(2×1)-reconstructed Si(100) surface with one H per dimer atom, of which 3.4 per nm² are then replaced with I, recoil ejection of SiI from the surface, kick along the outward normal to the group SiI as a whole, which has 3 Si-Si bonds to the surface and whose Si lies 2.27 Å below the highest atom, 1.18 nm² cell at 0 K, one trajectory after a recoil of 31.27 eV, the departing fragment being the kicked atoms with any ligands that hung on them, less any that have broken away by r²SCAN molecular dynamics => backward pull on the departing fragment at 62.62 fs 1.60 eV/Å, backward pull on the departing fragment at 72.15 fs 1.30 eV/Å, backward pull on the departing fragment at 140.83 fs 0.23 eV/Å
rearranged form of fluorinated monoclinic HfO2(-111), with F, then modified (O replaced by 2 F: 1.5 per nm²), recoil ejection of HfF5 from the surface, Hf at z_top − 3.77 Å (z_top = highest atom), HfF5 kicked as one unit along the outward normal with its shared ligands, bonded to the surface via 2 Hf-O, 1 Hf-F and 5 F-Hf, A = 1.31 nm², T = 0 K, 13.84 eV recoil, single trajectory, fragment = kicked atoms + ligands that went with them − any that came off by r²SCAN molecular dynamics (remark: may be off, as the trajectory didn't conserve energy well) => backward pull on the departing fragment at 16.65 fs 5.89 eV/Å, backward pull on the departing fragment at 36.7 fs 6.16 eV/Å, backward pull on the departing fragment at 59.79 fs 5.55 eV/Å, backward pull on the departing fragment at 86.22 fs 1.01 eV/Å, backward pull on the departing fragment at 116.65 fs 1.16 eV/Å, backward pull on the departing fragment at 142.63 fs 1.83 eV/Å